Calculated properties

Calculations on C$_{12}$H$_{12}$CrO$_{6}$ (R3, no. 146) with rVV10 (remark: doubtful: the result may have an error that comes from the set-up or the analysis) yield an electron effective mass of 4.62 m_e.
Calculations on C$_{9}$H$_{7}$N$_{5}$ (P-1, no. 2) with r²SCAN+D3(BJ)-ATM yield an electron effective mass of 2.71 m_e.
Calculations on SiCl$_{3}$ (R-3, no. 148) with mTASK yield an electron effective mass of 2.82 m_e.
Calculations on copper aluminium ditelluride (CuAlTe$_{2}$) (Pm, no. 6) with DFT-LDA yield an electron effective mass of 0.40 m_e.
With BEEF-vdW, we obtain for Ag$_{3}$TlTiS$_{4}$ (P-43m, no. 215) an electron effective mass of 1.30 m_e.
Calculations on Cs2AuAs (Cmcm) with TASK yield an electron effective mass of 0.43 m_e.
Calculations on calcium thioaluminate (CaAl$_{2}$S$_{4}$) (I422, no. 97) (+1.6% uniaxial strain parallel to [100]) with DFT (r2SCAN) (remark: doubtful) yield an electron effective mass of 0.72 m_e.
Calculations on Cd5HgS3Te3 (Cm) (-1.6% biaxial strain in the (001) plane) with DFT (r2SCAN) yield an electron effective mass of 0.09 m_e.
With DFT (r2SCAN), we obtain for Na$_{2}$SiSe$_{3}$ (Cmc2$_{1}$, no. 36) ((001) biaxial strain, ε = +1%) (remark: doubtful) an electron effective mass of 0.34 m_e.
Calculations on RhSnTe (P2$_{1}$/c, no. 14) with rMS-RPBEl (remark: doubtful: the gap is so narrow that the bands may be inverted) yield an electron effective mass of 0.35 m_e.
With GLLB-SC, we obtain for strontium trisulfide (SrS$_{3}$) (Aea2, no. 41) ((001) biaxial strain, ε = -2.4%) an electron effective mass of 0.84 m_e.
With DFT (r2SCAN), we obtain for Cd$_{3}$HgSeS$_{3}$ (Ima2, no. 46) an electron effective mass of 0.09 m_e.
Calculations on CdClI (P21/m) (+1.2% uniaxial strain along [001]) with rev-vdW-DF2 yield an electron effective mass of 0.29 m_e.
Calculations on CsBrF$_{2}$ (P6$_{3}$/mmc, no. 194) with BLYP yield an electron effective mass of 1.25 m_e.
Calculations on C7H4F2Se (P21/m) with rVV10 (remark: doubtful) yield an electron effective mass of 1.50 m_e.
With DFT (PBEsol), we obtain for NaLaHf$_{2}$O$_{6}$ (P4/mmm, no. 123) (remark: doubtful) an electron effective mass of 0.58 m_e.
Calculations on ordered Sn$_{0.625}$Ge$_{0.375}$O (P4mm, no. 99) ((001) biaxial strain, ε = +1.2%) with rev-vdW-DF2 yield an electron effective mass of 0.28 m_e.
Calculations on In4Al3P6As (R3m) with DFT (r2SCAN) yield an electron effective mass of 0.39 m_e.
Calculations on BeCdHgSe3 (P3m1) (+1% biaxial strain in the (0001) plane, other dimensions held) with DFT (r2SCAN) yield an electron effective mass of 0.08 m_e.
With mTASK, we obtain for Cs2InH4F (P4/mmm) an electron effective mass of 0.56 m_e.
With DFT (PBEsol), we obtain for Ba$_{2}$PbZr$_{3}$O$_{9}$ (C2, no. 5) ((100) biaxial strain, ε = +2.4%) an electron effective mass of 0.67 m_e.
Calculations on CsKSn$_{2}$As$_{2}$ (P3m1, no. 156) with rSCAN yield an electron effective mass of 0.14 m_e.
With DFT-LDA, we obtain for zinc(II) sulfide (ZnS) (P3m1, no. 156) ((10-10) biaxial strain, ε = +2%) an electron effective mass of 0.15 m_e. Experimentally, unstrained ZnS (phase not stated) has an electron mass of 0.28 m_e (at Γ).
With HSE06+D3, we obtain for BI3 (P63/m) (at 8 GPa) an electron effective mass of 0.64 m_e.